Task: estimate the r2SCAN result for an O atom (bonded to 3 In and 1 Ga at 1.85 to 2.42 Å) in amorphous multicomponent oxide with In, Ga and Zn cations in a mole ratio of 2:2:1 (defect-free quenched configuration #8) (remark: such values missed their lab check; a learned potential made the glass; the sign means little, as η is near 1).
Answer: quadrupole coupling C_Q of ¹⁷O 2.10 MHz and field-gradient asymmetry η 0.97

Task: estimate the r2SCAN result for an O atom (bonded to 1 In, 2 Ga and 1 Zn; 3.58 Å from the defect) at interstitial H (charge +1; as a hydroxyl; nearest metals Ga at 2.3 Å, Ga at 2.5 Å, In at 3.2 Å, Ga at 3.4 Å and In at 3.5 Å) in non-crystalline InGaZnO4 formed by cooling at 270 kelvin per picosecond (remark: such values missed their lab check; a learned potential made the glass; includes a lasting rearrangement of the glass).
Answer: quadrupole coupling C_Q of ¹⁷O -1.52 MHz and field-gradient asymmetry η 0.23

Task: estimate the r2SCAN result for GaN (wurtzite), Sc content 16.7% of cation sites ((0001) thin film under +2% biaxial strain, one quasirandom Ga40Sc8N48 supercell) (remark: the same calculation in r2SCAN+rVV10 missed its lab check).
Answer: optical permittivity perpendicular to c 5.71 and optical permittivity along c 5.78

Q: What does HSE06 on r²SCAN geometries give for an In atom (bonded to 6 O; 3.62 Å from the defect) at interstitial H (charge -1; as H on metal; nearest metals In at 1.8 Å, In at 2.3 Å, Zn at 2.4 Å, Zn at 3.0 Å and Zn at 3.1 Å) in amorphous multicomponent oxide with In, Ga and Zn cations in a mole ratio of 2:1:1 (remark: such values missed their lab check, which had only other elements; a learned potential made the glass; usually not the lowest form at this charge; the sign means little, as η is near 1)?
A: The quadrupole coupling C_Q of ¹¹⁵In is 199 MHz.